crystal	symmetry	case	functional	remark	result
HF-mediated Ge–O bond scission in the GeO model cluster Ge(OH)-OGeOH in water	-	3 further explicit waters, etchant at 1 mol/L, associative path	r²SCAN-D4/SMD//B3LYP-D4	this method missed its lab check; rough, as its top isn't a saddle	Gibbs free energy of activation ΔG‡ at 25 °C for the greatest climb from the reactants or any previously reached minimum 26.8 kJ/mol; log10 of the Eyring rate constant per bond (s⁻¹) at 25 °C and 1 M etchant 8.1
alpha-gallium nitride	-	Li_Ga–Fe_Ga, charge -2, Cs symmetry, atom: the defect's Li, with 4 N as neighbours	r²SCAN	-	ωE (stiffest axis, all other atoms clamped) 481 cm-1; ν̃_E (intermediate-stiffness axis, all other atoms fixed) 465 cm-1; Einstein wavenumber along the softest principal axis (all other atoms fixed) 449 cm-1
a-In–Ga–Zn–O with cation ratio In:Ga:Zn = 5:1:3	-	In atom (bonded to 5 O; 3.30 Å from the defect) at an O vacancy holding one H (charge -1; as H on metal; the missing O was bonded to 2 In and 2 Zn; nearest metals Zn at 1.7 Å, Zn at 2.0 Å, In at 2.3 Å, In at 2.4 Å and Ga at 3.5 Å)	r²SCAN	not checked against measurements; a learned potential made the glass; it may ionize in a larger cell; metals trap two of the electrons, and in HSE06 such forms are almost never as stable as charge +1; without the cell's charged background, about 0.2 eV higher per unit of positive charge; with the core hole its sign may differ	initial-state chemical shift of the In 1s binding energy from its mean in the defect-free film -0.05 eV; initial-state In 1s core-level shift (CLS) from the same atom's binding energy in the pristine structure 0.15 eV
TaN (tantalum nitride)	P-6m2	V_Ta–S complex, S next to 2 N	r²SCAN	rough, from a coarse k-mesh	Ω_rel 2.1 Å³